LDA on rescaled PBEsol geometries gives the surface step with line direction [010] on the (100) plane of platinum (Fm-3m) (unreconstructed, one layer high, from the vicinal (701) surface with terraces 13.7 Å wide) (remark: the same calculation in r2SCAN+rVV10 missed its lab check) a ledge formation energy per edge repeat unit of 269 meV and a ledge energy per unit length of 69.0 meV/Å.